{"compound": "wz-GaN with a cation-site Sc concentration of 12.5%", "system": "stress-free, one quasi-random Ga42Sc6N48 cell, single domain", "method": "DFT-LDA", "remark": "the same calculation in r2SCAN+rVV10 missed its lab check", "piezo coefficient d33 [pm/V]": 4.9, "piezo coefficient d31 [pm/V]": -2.3, "piezo coefficient d15 [pm/V]": -3.6, "d33,f piezo coefficient of a clamped thin film (c-axis direction) [pm/V]": 3.33}
{"compound": "fully strained (unrelaxed in-plane) epitaxial Re layer on Al(110)", "method": "RPBE", "remark": "the same calculation in r2SCAN+rVV10 missed its lab check on wetting", "film growth energy per atom for ML 1 with unstrained bulk metal as the reference (negative sign = wetting) [eV]": 1.14, "energy change per atom on transferring metal from its unstrained bulk to monolayer 2 [eV]": 0.30, "energy change per atom on transferring metal from its unstrained bulk to monolayer 3 [eV]": -0.19, "first-monolayer wetting energy per unit area relative to the bulk metal (negative = wetting) [J/m^2]": 1.57, "binding energy per atom of the first monolayer relative to free atoms (positive = bound) [eV]": 5.90, "energy per atom to bury the first monolayer beneath the top substrate layer [eV]": -1.18}
{"compound": "two-atom system of uncharged Pd and Cd in free space", "system": "lowest electronic state found, relative to the separate atoms", "method": "scalar-relativistic LDA", "remark": "not checked against measurements", "two-body interaction energy at 0.8 Å separation [eV]": 597.6, "two-body interaction energy at 0.9 Å separation [eV]": 370.3, "two-body interaction energy at 1 Å separation [eV]": 238.4, "two-body interaction energy at 1.1 Å separation [eV]": 154.9, "two-body interaction energy at 1.2 Å separation [eV]": 100.8, "two-body interaction energy at 1.3 Å separation [eV]": 65.22}
{"compound": "amorphous In-Ga-Zn-O (In:Ga:Zn = 1:3:2)", "system": "Ga atom (bonded to 4 O at 1.84 to 1.90 Å), defect-free, quenched sample 1", "method": "LAK on r²SCAN geometries", "remark": "such values missed their lab check; a learned potential made the glass", "quadrupole interaction constant C_Q of the ⁷¹Ga nucleus [MHz]": 11.7}